SOGGA gives a Sr dopant on a Ca site (SrCa) in CaMg3 (space group P6_3/mmc, No. 194) (1/12 substitution) a density of states within about 0.4 eV of the Fermi level of 0.610 states/eV per atom.
v2-sregTM gives a Rh dopant on a Sn site (RhSn) (6-fold site) in Pt2Sn3 (space group P6_3/mmc, No. 194) (Rh doping level: 5.56%) a density of states within about 0.4 eV of the Fermi level of 0.389 states/eV per atom.
PBEsol predicts that a neutral Ag monovacancy (VAg) (5-fold site) in BaAg3In4 (space group P4/mmm, No. 123) (cell size N_atoms = 32) has a density of states within about 0.4 eV of the Fermi level of 0.429 states/eV per atom.
r2SCAN gives FeAl5 (space group I4/mcm) a density of states within about 0.4 eV of the Fermi level of 0.575 states/eV per atom.
rev-vdW-DF2 gives a Te dopant on a S site (TeS) (5-fold site) in Sc3S4 (space group P-1, No. 2) (1/16 substitution) a density of states within about 0.4 eV of the Fermi level of 0.337 states/eV per atom.
LDA predicts that a neutral N monovacancy (VN) (site 2 of 2) in Ti5CN4 (space group I4/mmm, No. 139) (cell size N_atoms = 50) has a density of states within about 0.4 eV of the Fermi level of 0.388 states/eV per atom.
r2SCAN predicts that V7Al (space group Cmmm, No. 65) has a density of states within about 0.4 eV of the Fermi level of 1.175 states/eV per atom.
r2SCAN predicts that Ga substituting for Cu in CuCr2O4 (space group I41/amd) (1 in 4) has a density of states within about 0.4 eV of the Fermi level of 0.339 states/eV per atom, a spin polarisation near the Fermi level of 98.85 %, a net spin moment of the cell of 22 μB and a largest spin moment on one atom of 2.545 μB.